Calculated properties

DD-PBE0 on HSE06 geometries predicts that a defect pair of Mg substituting for Si and N substituting for O in alpha-quartz silicon(IV) oxide (No. 154) (charge +1, spin 1, about C1 symmetry, nucleus: O with 1 Si at 1.57 Å and 1 Mg at 1.84 Å, 2.86 Å from the atom with the most spin) has an isotropic ¹⁷O hyperfine coupling a of -0.99 MHz, an axial ¹⁷O hyperfine coupling b (A∥ = a + 2b) of -1.23 MHz, a quadrupole coupling eQVzz/h of ¹⁷O of -2.58 MHz and a net spin on the atom (in its Voronoi cell) of 0.011 electrons.
HSE gives Mn substituting for Hf in monoclinic hafnium dioxide (No. 14) (charge -1, spin 2, about C1 symmetry, nucleus: O with 1 Mn at 1.93 Å and 2 Hf at 2.04 to 2.05 Å, 1.93 Å from the atom with the most spin) an isotropic ¹⁷O hyperfine coupling a of -0.30 MHz, an axial ¹⁷O hyperfine coupling b (A∥ = a + 2b) of 2.12 MHz, a quadrupole coupling eQVzz/h of ¹⁷O of -2.93 MHz, a field-gradient asymmetry η of 0.54, a net spin on the atom (in its Voronoi cell) of -0.017 electrons and a net s spin on the atom (in its PAW sphere) of -0.001 electrons.